Calculated properties

indium gallium zinc oxide (R3m), vanadium substituting for zinc, ordered cell, q = +3, no phonon-electron scattering, n_def = 1e20 cm⁻³, isotropic average
functional: HSE06 (partly with r2SCAN force constants) + T-matrix and Boltzmann transport
remark: the same calculation in r2SCAN missed its lab check on dopants that give free carriers; the defect's scattering is probably a little low; the real, disordered material conducts heat much less well; probably a little high, from the phonon mesh
loss of lattice thermal conductivity (LTC) at 300 K: 32 %
excess thermal resistivity at 300 K: 18 m K/kW

zinc-blende silicon carbide, molybdenum substituting for carbon (MoC), 1×10²⁰ cm⁻³ defects in the +2 charge state, Mo displaced from the lattice site on relaxation, without phonon–carrier scattering
functional: r2SCAN + T-matrix and Boltzmann transport
remark: this method missed its lab check on dopants that give free carriers; the defect's scattering is probably a little low; may not be converged in the phonon mesh
loss of lattice thermal conductivity (LTC) at 300 K: 68 %
excess thermal resistivity at 300 K: 4.2 m K/kW

α-aluminum oxide, interstitial arsenic (As_i), direction-averaged, q = +3, n_def = 1e20 cm⁻³, carrier-phonon scattering not included
functional: HSE06 (partly with r2SCAN force constants) + T-matrix and Boltzmann transport
remark: the same calculation in r2SCAN missed its lab check on dopants that give free carriers; the defect's scattering is probably a little low
loss of lattice thermal conductivity (LTC) at 300 K: 34 %
excess thermal resistivity at 300 K: 14 m K/kW

C (Fd-3m), Er on C's site, charge -1, no free-carrier scattering, 1e20 defects/cm³
functional: PBEsol (partly with r2SCAN force constants) + T-matrix and Boltzmann transport
remark: the same calculation in r2SCAN missed its lab check on dopants that give free carriers; from a small supercell, whose images affect the defect strongly
loss of lattice thermal conductivity (LTC) at 300 K: 84 %
excess thermal resistivity at 300 K: 2.3 m K/kW

magnesium oxide, interstitial iron (Fe_i), charge state +1, 3 unpaired electrons, free-carrier scattering neglected, defect concentration 1 × 10²⁰ cm⁻³
functional: HSE06 (partly with r2SCAN force constants) + T-matrix and Boltzmann transport
remark: the same calculation in r2SCAN missed its lab check on dopants that give free carriers; the defect's scattering is probably a little low; leaves out scattering by the defect's spin or reorientation; rough, as an atom is too loosely held to be harmonic
loss of lattice thermal conductivity (LTC) at 300 K: 42 %
excess thermal resistivity at 300 K: 13 m K/kW

gallium arsenide, carbon substituting for gallium (CGa), charge state q = 0, spin S = 1/2, defect density 1×10²⁰ cm⁻³
functional: HSE06 (partly with r2SCAN force constants) + T-matrix and Boltzmann transport
remark: the same calculation in r2SCAN missed its lab check; leaves out scattering by the defect's spin or reorientation; the change in the bonds probably reaches beyond the atoms calculated; from a small supercell, whose images affect the defect strongly
loss of lattice thermal conductivity (LTC) at 300 K: 38 %
excess thermal resistivity at 300 K: 13 m K/kW